DFT results

## melt-quenched amorphous aluminum silicon yttrium oxide (Al0.4Si0.3Y0.3O1.65)
r2SCAN+rVV10 results
remark: a learned potential made the glass; this method failed its lab check; its conductivities tend to be low
Allen-Feldman thermal conductivity (100 K): 0.429 W/(m K)
Allen-Feldman thermal conductivity (150 K): 0.609 W/(m K)
Allen-Feldman thermal conductivity (200 K): 0.736 W/(m K)
Allen-Feldman thermal conductivity (250 K): 0.827 W/(m K)
Allen-Feldman thermal conductivity (400 K): 0.980 W/(m K)
Allen-Feldman thermal conductivity (500 K): 1.03 W/(m K)

## melt-quenched amorphous Te-Si (46 at.% Si, balance Te)
r2SCAN+rVV10 results
remark: a learned potential made the glass; this method failed its lab check; its conductivities tend to be low
Allen-Feldman thermal conductivity (100 K): 0.120 W/(m K)
Allen-Feldman thermal conductivity (150 K): 0.129 W/(m K)
Allen-Feldman thermal conductivity (200 K): 0.135 W/(m K)
Allen-Feldman thermal conductivity (250 K): 0.138 W/(m K)
Allen-Feldman thermal conductivity (400 K): 0.141 W/(m K)
Allen-Feldman thermal conductivity (500 K): 0.142 W/(m K)

## amorphous La69Hf26Zr5 oxide
r2SCAN+rVV10 results
remark: a learned potential made the glass; this method failed its lab check; its conductivities tend to be low
Allen-Feldman thermal conductivity (600 K): 0.822 W/(m K)

## melt-quenched amorphous Hf21.2Al9.1Y7.6O51.6N10.6
r2SCAN+rVV10 results
remark: a learned potential made the glass; this method failed its lab check; its conductivities tend to be low
Allen-Feldman thermal conductivity (100 K): 0.381 W/(m K)
Allen-Feldman thermal conductivity (150 K): 0.532 W/(m K)
Allen-Feldman thermal conductivity (200 K): 0.648 W/(m K)
Allen-Feldman thermal conductivity (250 K): 0.734 W/(m K)
Allen-Feldman thermal conductivity (400 K): 0.876 W/(m K)
Allen-Feldman thermal conductivity (500 K): 0.921 W/(m K)

## melt-quenched amorphous Si0.839C0.161:H (13 at.% H, 2.281 g/cm3)
r2SCAN+rVV10 results
remark: a learned potential made the glass; this method failed its lab check; its conductivities tend to be low
Allen-Feldman thermal conductivity (100 K): 0.372 W/(m K)
Allen-Feldman thermal conductivity (150 K): 0.506 W/(m K)
Allen-Feldman thermal conductivity (200 K): 0.587 W/(m K)
Allen-Feldman thermal conductivity (250 K): 0.637 W/(m K)
Allen-Feldman thermal conductivity (400 K): 0.705 W/(m K)
Allen-Feldman thermal conductivity (500 K): 0.723 W/(m K)

## melt-quenched amorphous Zr-Al-O (cation ratio Zr:Al = 94:6)
r2SCAN+rVV10 results
remark: a learned potential made the glass; this method failed its lab check; its conductivities tend to be low
Allen-Feldman thermal conductivity (600 K): 1.24 W/(m K)

## melt-quenched amorphous S-Ge (26 at.% Ge, balance S)
r2SCAN+rVV10 results
remark: a learned potential made the glass; this method failed its lab check; its conductivities tend to be low
Allen-Feldman thermal conductivity (100 K): 0.147 W/(m K)
Allen-Feldman thermal conductivity (150 K): 0.165 W/(m K)
Allen-Feldman thermal conductivity (200 K): 0.175 W/(m K)
Allen-Feldman thermal conductivity (250 K): 0.180 W/(m K)
Allen-Feldman thermal conductivity (400 K): 0.188 W/(m K)
Allen-Feldman thermal conductivity (500 K): 0.190 W/(m K)

## melt-quenched amorphous Se-Ge (28 at.% Ge, balance Se)
r2SCAN+rVV10 results
remark: a learned potential made the glass; this method failed its lab check; its conductivities tend to be low
Allen-Feldman thermal conductivity (600 K): 0.149 W/(m K)

## melt-quenched amorphous hafnium aluminum zirconium oxide (Hf0.39Al0.32Zr0.29O1.84)
r2SCAN+rVV10 results
remark: a learned potential made the glass; this method failed its lab check; its conductivities tend to be low
Allen-Feldman thermal conductivity (600 K): 1.12 W/(m K)

## melt-quenched amorphous Se-Ge-Te (26 at.% Ge and 5 at.% Te, balance Se)
r2SCAN+rVV10 results
remark: a learned potential made the glass; this method failed its lab check; its conductivities tend to be low
Allen-Feldman thermal conductivity (600 K): 0.137 W/(m K)

## amorphous Hf59La24Al17 oxide
r2SCAN+rVV10 results
remark: a learned potential made the glass; this method failed its lab check; its conductivities tend to be low
Allen-Feldman thermal conductivity (600 K): 0.916 W/(m K)

## melt-quenched amorphous Zr-La-O (cation ratio Zr:La = 91:9)
r2SCAN+rVV10 results
remark: a learned potential made the glass; this method failed its lab check; its conductivities tend to be low
Allen-Feldman thermal conductivity (600 K): 1.17 W/(m K)

## amorphous Sn71Ge15Ga14 oxide
r2SCAN+rVV10 results
remark: a learned potential made the glass; this method failed its lab check; its conductivities tend to be low
Allen-Feldman thermal conductivity (100 K): 0.417 W/(m K)
Allen-Feldman thermal conductivity (150 K): 0.555 W/(m K)
Allen-Feldman thermal conductivity (200 K): 0.650 W/(m K)
Allen-Feldman thermal conductivity (250 K): 0.716 W/(m K)
Allen-Feldman thermal conductivity (400 K): 0.821 W/(m K)
Allen-Feldman thermal conductivity (500 K): 0.854 W/(m K)

## amorphous Ge44As6Te50
r2SCAN+rVV10 results
remark: a learned potential made the glass; this method failed its lab check; its conductivities tend to be low
Allen-Feldman thermal conductivity (100 K): 0.154 W/(m K)
Allen-Feldman thermal conductivity (150 K): 0.161 W/(m K)
Allen-Feldman thermal conductivity (200 K): 0.164 W/(m K)
Allen-Feldman thermal conductivity (250 K): 0.165 W/(m K)
Allen-Feldman thermal conductivity (400 K): 0.167 W/(m K)
Allen-Feldman thermal conductivity (500 K): 0.167 W/(m K)

## melt-quenched amorphous C:H (33.3 at.% H, 1.8 g/cm3)
r2SCAN+rVV10 results
remark: a learned potential made the glass; this method failed its lab check; its conductivities tend to be low
Allen-Feldman thermal conductivity (100 K): 0.349 W/(m K)
Allen-Feldman thermal conductivity (150 K): 0.564 W/(m K)
Allen-Feldman thermal conductivity (200 K): 0.761 W/(m K)
Allen-Feldman thermal conductivity (250 K): 0.932 W/(m K)
Allen-Feldman thermal conductivity (400 K): 1.29 W/(m K)
Allen-Feldman thermal conductivity (500 K): 1.44 W/(m K)

## amorphous Ge39As29Te32
r2SCAN+rVV10 results
remark: a learned potential made the glass; this method failed its lab check; its conductivities tend to be low
Allen-Feldman thermal conductivity (600 K): 0.175 W/(m K)

## melt-quenched amorphous Si:H (27 at.% H, 2.090 g/cm3)
r2SCAN+rVV10 results
remark: a learned potential made the glass; this method failed its lab check; its conductivities tend to be low
Allen-Feldman thermal conductivity (600 K): 0.608 W/(m K)

## amorphous Zr90Ti10 oxide
r2SCAN+rVV10 results
remark: a learned potential made the glass; this method failed its lab check; its conductivities tend to be low
Allen-Feldman thermal conductivity (100 K): 0.505 W/(m K)
Allen-Feldman thermal conductivity (150 K): 0.731 W/(m K)
Allen-Feldman thermal conductivity (200 K): 0.891 W/(m K)
Allen-Feldman thermal conductivity (250 K): 1.00 W/(m K)
Allen-Feldman thermal conductivity (400 K): 1.18 W/(m K)
Allen-Feldman thermal conductivity (500 K): 1.23 W/(m K)

## melt-quenched amorphous Si:H (32 at.% H, 1.842 g/cm3)
r2SCAN+rVV10 results
remark: a learned potential made the glass; the alloy has partly unmixed; this method failed its lab check; its conductivities tend to be low
Allen-Feldman thermal conductivity (600 K): 0.513 W/(m K)

## melt-quenched amorphous Se-In-Ge (19 at.% In and 13 at.% Ge, balance Se)
r2SCAN+rVV10 results
remark: a learned potential made the glass; this method failed its lab check; its conductivities tend to be low
Allen-Feldman thermal conductivity (100 K): 0.146 W/(m K)
Allen-Feldman thermal conductivity (150 K): 0.155 W/(m K)
Allen-Feldman thermal conductivity (200 K): 0.159 W/(m K)
Allen-Feldman thermal conductivity (250 K): 0.161 W/(m K)
Allen-Feldman thermal conductivity (400 K): 0.163 W/(m K)
Allen-Feldman thermal conductivity (500 K): 0.163 W/(m K)

## melt-quenched amorphous Hf29.3Lu6.4Al4.4O29.9N29.9
r2SCAN+rVV10 results
remark: a learned potential made the glass; this method failed its lab check; its conductivities tend to be low
Allen-Feldman thermal conductivity (100 K): 0.391 W/(m K)
Allen-Feldman thermal conductivity (150 K): 0.523 W/(m K)
Allen-Feldman thermal conductivity (200 K): 0.627 W/(m K)
Allen-Feldman thermal conductivity (250 K): 0.705 W/(m K)
Allen-Feldman thermal conductivity (400 K): 0.836 W/(m K)
Allen-Feldman thermal conductivity (500 K): 0.878 W/(m K)

## melt-quenched amorphous Se-Sb-Ge (27 at.% Sb and 20 at.% Ge, balance Se)
r2SCAN+rVV10 results
remark: a learned potential made the glass; this method failed its lab check; its conductivities tend to be low
Allen-Feldman thermal conductivity (600 K): 0.157 W/(m K)

## Al$_2$O$_3$-HfO$_2$-Ta$_2$O$_5$ glass (molar ratio 40.9:48.5:10.6)
r2SCAN+rVV10 results
remark: a learned potential made the glass; this method failed its lab check; its conductivities tend to be low
Allen-Feldman thermal conductivity (100 K): 0.367 W/(m K)
Allen-Feldman thermal conductivity (150 K): 0.545 W/(m K)
Allen-Feldman thermal conductivity (200 K): 0.686 W/(m K)
Allen-Feldman thermal conductivity (250 K): 0.793 W/(m K)
Allen-Feldman thermal conductivity (400 K): 0.978 W/(m K)
Allen-Feldman thermal conductivity (500 K): 1.04 W/(m K)

## melt-quenched amorphous gallium silicon tungsten oxide (Ga0.51Si0.3W0.19O1.935)
r2SCAN+rVV10 results
remark: a learned potential made the glass; this method failed its lab check; its conductivities tend to be low
Allen-Feldman thermal conductivity (600 K): 0.628 W/(m K)

## melt-quenched amorphous lanthanum silicon aluminum oxide (La0.59Si0.3Al0.11O1.65)
r2SCAN+rVV10 results
remark: a learned potential made the glass; this method failed its lab check; its conductivities tend to be low
Allen-Feldman thermal conductivity (100 K): 0.366 W/(m K)
Allen-Feldman thermal conductivity (150 K): 0.479 W/(m K)
Allen-Feldman thermal conductivity (200 K): 0.555 W/(m K)
Allen-Feldman thermal conductivity (250 K): 0.606 W/(m K)
Allen-Feldman thermal conductivity (400 K): 0.687 W/(m K)
Allen-Feldman thermal conductivity (500 K): 0.713 W/(m K)

## melt-quenched amorphous Si-doped TiO2 (11 cation % Si)
r2SCAN+rVV10 results
remark: a learned potential made the glass; this method failed its lab check; its conductivities tend to be low
Allen-Feldman thermal conductivity (100 K): 0.495 W/(m K)
Allen-Feldman thermal conductivity (150 K): 0.724 W/(m K)
Allen-Feldman thermal conductivity (200 K): 0.892 W/(m K)
Allen-Feldman thermal conductivity (250 K): 1.01 W/(m K)
Allen-Feldman thermal conductivity (400 K): 1.22 W/(m K)
Allen-Feldman thermal conductivity (500 K): 1.28 W/(m K)

## amorphous Hf56Si27Al17 oxynitride with 6% N
r2SCAN+rVV10 results
remark: a learned potential made the glass; this method failed its lab check; its conductivities tend to be low
Allen-Feldman thermal conductivity (600 K): 0.886 W/(m K)

## melt-quenched amorphous Se-Te-Ge (36 at.% Te and 13 at.% Ge, balance Se)
r2SCAN+rVV10 results
remark: a learned potential made the glass; this method failed its lab check; its conductivities tend to be low
Allen-Feldman thermal conductivity (600 K): 0.125 W/(m K)

## melt-quenched amorphous (La0.65Al0.35)2O3
r2SCAN+rVV10 results
remark: a learned potential made the glass; this method failed its lab check; its conductivities tend to be low
Allen-Feldman thermal conductivity (600 K): 0.829 W/(m K)

## melt-quenched amorphous aluminum silicon oxide (Al0.65Si0.35O1.675)
r2SCAN+rVV10 results
remark: a learned potential made the glass; this method failed its lab check; its conductivities tend to be low
Allen-Feldman thermal conductivity (600 K): 1.46 W/(m K)

## melt-quenched amorphous zinc gallium zirconium oxide (Zn0.55Ga0.28Zr0.17O1.31)
r2SCAN+rVV10 results
remark: a learned potential made the glass; this method failed its lab check; its conductivities tend to be low
Allen-Feldman thermal conductivity (600 K): 0.953 W/(m K)

## melt-quenched amorphous hafnium aluminum zirconium silicon oxide (Hf0.46Al0.25Zr0.17Si0.12O1.875)
r2SCAN+rVV10 results
remark: a learned potential made the glass; this method failed its lab check; its conductivities tend to be low
Allen-Feldman thermal conductivity (100 K): 0.396 W/(m K)
Allen-Feldman thermal conductivity (150 K): 0.568 W/(m K)
Allen-Feldman thermal conductivity (200 K): 0.700 W/(m K)
Allen-Feldman thermal conductivity (250 K): 0.798 W/(m K)
Allen-Feldman thermal conductivity (400 K): 0.960 W/(m K)
Allen-Feldman thermal conductivity (500 K): 1.01 W/(m K)